DFT results

an As dangling bond (backed by two Ga and one In) with added OH near the interface of Al2O3 on In0.5Ga0.5As(110), 1.0 Å into the In0.5Ga0.5As from interface 2, the lower (110) face of In0.5Ga0.5As against Al2O3; HSE06 (remark: one site in one model; the passivant also bonds to other atoms); total spin moment in charge state -1 1 Bohr magnetons; largest Hirshfeld-projected spin on any one atom, an Ga atom, charge state -1 0.39 Bohr magnetons
a-InGaZnO (In:Ga:Zn = 5:1:6), In atom (with a share of the trapped electrons; neighbours O at 2.18, 2.18, 2.20, 2.20 and 2.47 Å; nearest metal In at 2.89 Å; 1.91 Å from the defect) at an O vacancy (charge 0; the missing O was bonded to 2 In and 2 Zn; nearest metals In at 1.6 Å, In at 1.9 Å, Zn at 2.3 Å, Zn at 2.7 Å and Zn at 2.9 Å); HSE06 ΔSCF on r²SCAN geometries (remark: not checked against measurements; a learned potential made the glass); In 3d core-level shift (CLS) from the mean In binding energy in the pristine film -0.16 eV
P42/nmc-phase HfO2 containing Y on 12.5% of cation sites and compensating vacancies on 3.12% of O sites, with the dopants grouped on neighbouring sites, Hf28Y4O62 cell at its equilibrium lattice parameters; r²SCAN+rVV10; mean Y bond length 2.289 Å
Ge(111), with one H on each top Ge atom, etch step (*Ge)GeH(OH)2 → *GeH + Ge(OH)2(g) (Ge(OH)2 leaving), 1.25 nm² cell; RPBE//r²SCAN+rVV10 (remark: r2SCAN+rVV10 missed its lab check on desorption); energy change on reaction to the separated products 0.15 eV; energy required to desorb the volatile reaction product -0.11 eV
HfO2 (Pca21), Si_Hf–Y_Hf center, ground-state structure at each charge state q; HSE06 (remark: the pair may not be bound; not checked against measurements); (-1/-3) charge transition level above the VBM at -1.5% hydrostatic volume change 5.309 eV; (-1/-3) charge transition level above the VBM at +1.5% hydrostatic volume change 5.168 eV; ε(-1/-3) − E_VBM at -2% biaxial (001) strain 5.387 eV; ε(-1/-3) − E_VBM at +2% biaxial (001) strain 5.155 eV; defect level E(-1/-3) − Ev, uniaxially stressed along [100] to -1% strain 5.224 eV; defect level E(-1/-3) − Ev, uniaxially stressed along [100] to +1% strain 5.248 eV
the aqueous cleavage of the Si-Si bond of Si(OH)3-Si(GeH3)3 (a cluster model of SiGe) by F⁻, 3 further explicit waters, etchant at 1 mol/L, associative path; ωB97M-V/C-PCM//B3LYP-D4 (remark: this method missed its lab check); Δ‡G at 25 °C (greatest increase from the reactants or any preceding local minimum) 40.0 kJ/mol; decadic logarithm of the Eyring–Polanyi rate per bond in s⁻¹ at 25 °C with etchant at 1 mol dm⁻³ 5.8
Sc-O bond-breaking reaction in wet etching of Sc silicate by aqueous HF (cluster model Sc(OH)2(H2O)-OSi(OH)3), 3 addl. explicit H2O, 1 M etchant, alt. path (not lowest found), ligand association at the metal first; r²SCAN-D4/SMD//B3LYP-D4 (remark: this method missed its lab check; the metal has fewer neighbors than in many solids, so may react far more easily than its film; the metal may hold too few waters; ωB97M-V's barriers on metals are below measured ones; forms with a further bridge, which can be much lower, were left out); Δ‡G at 25 °C (greatest increase from the reactants or any preceding local minimum) 45.5 kJ/mol
amorphous GeSe2, reaction Ge-Se + HCl → Ge-Cl + H-Se of one molecule with one Ge-Se bond, at one 2.36 Å bond picked as typical, with the attacked Ge bonded to 4 Se, and the leaving Se to 2 Ge at an angle of 102° to the bond; PBE0-D3(BJ) on r²SCAN+rVV10 geometries (remark: a learned potential made the glass); calculated gamma-point energy gap of the simulation cell before exposure to the molecule 2.59 eV; calculated Γ-point band gap of the supercell in the pre-reaction complex 2.52 eV; calculated Eg(Γ) at the transition state 2.08 eV; calculated Eg(Γ) of the product cell 2.61 eV
reaction Co(acac)2(g) + 2 SiH3CH3(g) → CoSi2(s) + 8/5 CH2CCCCH2(g) + 4 CO(g) + 49/5 H2(g), acac: acetylacetonate; ωB97M(2) with measured sublimation enthalpies and rev-vdW-DF2's formation energy of the solid (remark: the same calculation in ωB97M-V missed its lab check); reaction enthalpy at 298 K 10.66 eV
a-InGaZnO (In:Ga:Zn = 1:2:1), O atom (bonded to 2 Ga and 1 Zn; 2.45 Å from the defect) at interstitial H (charge -1; as a hydroxyl; nearest metals Ga at 2.3 Å, Ga at 2.3 Å, Zn at 2.8 Å, Zn at 3.0 Å and In at 3.0 Å); LAK on r²SCAN geometries (remark: such values missed their lab check; a learned potential made the glass; metals trap two of the electrons, and in HSE06 such forms are almost never as stable as charge +1; includes a lasting rearrangement of the glass); ¹⁷O quadrupole coupling constant (C_Q) 4.21 MHz
Ge-H bond cleavage in Ge(GeH3)(SiH3)2-H (SiGe cluster model) by aqueous HF, adduct-free direct pathway, 1 M etchant, 3 added explicit waters; ωB97M-V/SMD//B3LYP-D4 (remark: this method missed its lab check; the change with temperature is unreliable; ωB97M-V's barriers for Ge and SiGe are far above those from measured etch rates); Δ‡G at 80 °C (greatest increase from the reactants or any preceding local minimum) 158.2 kJ/mol; decadic logarithm of the Eyring–Polanyi rate per bond in s⁻¹ at 80 °C with etchant at 1 mol dm⁻³ -10.5
CH3CH2CH3(a) → CH3CHCH3(a) + H(a) on Ti5Si3(0001)-Si/Ti; harmonic transition-state theory on rev-vdW-DF2 (remark: this method missed its lab check on barriers; the program warned about an electronic state); log10 of the forward rate constant in s⁻¹ at 200 °C 10.3; log10 of the forward rate constant in s⁻¹ at 300 °C 10.6; log10 of the forward rate constant in s⁻¹ at 400 °C 10.9; log10 of the reverse rate constant in s⁻¹ at 300 °C, per site at unit coverages -4.7; log10 of the reactive sticking probability at 300 °C -1.7